DFT results

crystal	symmetry	functional	net magnetic moment [μB/atom]
TlLuMg3S5	R3m, No. 160	r2SCAN+rVV10	0.00